Computed values

| Crystal | Symmetry | System | Theory | Result |
|---|---|---|---|---|
| La₄TeSe₃Cl₄ | Fmm2 | - | r2SCAN+D3(BJ) | cell volume per atom 33 Å3/atom |
| K₃AgO₂ | Ibam | - | GGA-PBEsol | total (electronic + ionic) dielectric constant 9 |
| NbTaW | Imma | - | r²SCAN | lowest zone-center optical phonon frequency (negative if imaginary) 106.0 cm-1 |
| ordered In₀.₅Ga₀.₅BP₂ | Amm2 | - | GGA-PBEsol | formation energy per atom -0.1 eV/atom |
| β-SrGeP₂O₈ | - | +1% uniaxial strain along [010], other dimensions held | HSE | calculated Eg^dir 6.547 eV |
| ordered HfS₁.₅Se₀.₅ | Pm | - | DSH | calculated Eg^dir 1.950 eV |
| Bi₂STeI₂ | P3m1 | - | HSE06+D3 | cell volume per atom 36 Å3/atom |
| BaSiO3 | R-3m | -1.5% uniaxial strain along [1-100] | AM05 | energy difference ΔE with respect to the unstrained lattice 2.169 meV atom⁻¹; longitudinal stress in uniaxial tension (+) or compression (−) -3.942 GPa |